Computed values

With hybrid DFT (HSE06), we obtain for interstitial F in Ag2TiF6 (P42/mnm) (remark: further charges may be stable) an E(0/-1) - E_VBM of 0.83 eV and an E_CBM - E(0/-1) of 3.39 eV.

Calculations on a Si-on-B substitution (Si_B) in triclinic Pr2MoB2O9 (P-1) (Wyckoff 2i, at 0.24 0.75 0.84 in direct coordinates) with hybrid DFT (HSE06) (remark: 4f levels left out) yield an E(+1/0) - E_VBM of 3.33 eV and an E_CBM - E(+1/0) of 1.40 eV.

Calculations on a C-on-P substitution (C_P) in tetragonal CuAl3P2Se2 (P-4m2) with r²SCAN with HSE06 band edges yield an E(0/-1) - E_VBM of 0.18 eV and an E_CBM - E(0/-1) of 1.73 eV.

With hybrid DFT (HSE06), we obtain for O vacancy in Mg3Al14O24 (Cm) (site 2a at 0.27 0 0.63) (remark: further charges may be stable) an E(+2/+1) - E_VBM of 2.92 eV, an E_CBM - E(+2/+1) of 3.51 eV, an E(+1/0) - E_VBM of 3.68 eV and an E_CBM - E(+1/0) of 2.75 eV.

Calculations on a F-on-S substitution (F_S) in rhombohedral HfS2 (R-3m) with r²SCAN+rVV10 with HSE06 band edges yield an E(+1/0) - E_VBM of 1.76 eV and an E_CBM - E(+1/0) of 0.02 eV.

Calculations on the Mg self-interstitial (Mg_i) in cubic Mg2C (Fm-3m) with hybrid DFT (HSE06) (remark: further charges may be stable) yield an E(+2/+1) - E_VBM of 1.33 eV, an E_CBM - E(+2/+1) of 0.07 eV, an E(+1/0) - E_VBM of 1.38 eV and an E_CBM - E(+1/0) of 0.02 eV.

With hybrid DFT (HSE06), we obtain for interstitial Sr in Sr2TiO(PO4)2 (Cc) (remark: further charges may be stable) an E(+2/+1) - E_VBM of 3.22 eV and an E_CBM - E(+2/+1) of 1.31 eV.

With DD-RSH-CAM, we obtain for Cr on Er's site in NaErO2 (C2/c) (site 4e at 0 0.31 0.25) (remark: 4f levels left out) an E(-1/-2) - E_VBM of 7.45 eV and an E_CBM - E(-1/-2) of 0.10 eV.

With hybrid DFT (HSE06), we obtain for a Ba-site vacancy (V_Ba) in monoclinic Ba5SnTe6 (C2/m) (Wyckoff site 2a, x = 0, y = 0, z = 0) an E(+4/+2) - E_VBM of 0.48 eV, an E_CBM - E(+4/+2) of 1.81 eV, an E(+2/-2) - E_VBM of 0.56 eV and an E_CBM - E(+2/-2) of 1.73 eV.

Calculations on an Ag-site vacancy (V_Ag) in tetragonal AgCuCdSiS4 (I-4) with hybrid DFT (HSE06) yield an E(0/-1) - E_VBM of 0.15 eV and an E_CBM - E(0/-1) of 1.97 eV.

With r²SCAN with HSE06 band edges, we obtain for an As antisite on the Ga site (As_Ga) in cubic ordered GaAs0.25P0.75 (P-43m) an E(+2/+1) - E_VBM of 0.57 eV, an E_CBM - E(+2/+1) of 1.37 eV, an E(+1/0) - E_VBM of 1.00 eV, an E_CBM - E(+1/0) of 0.94 eV, an E(0/-1) - E_VBM of 1.91 eV and an E_CBM - E(0/-1) of 0.03 eV.

Calculations on a Fe-on-Hf substitution (Fe_Hf) in β-HfMo2O8 (C2/c) with r²SCAN with HSE06 band edges yield an E(+2/+1) - E_VBM of 0.83 eV, an E_CBM - E(+2/+1) of 3.55 eV, an E(+1/0) - E_VBM of 0.90 eV, an E_CBM - E(+1/0) of 3.48 eV, an E(0/-1) - E_VBM of 1.15 eV and an E_CBM - E(0/-1) of 3.22 eV.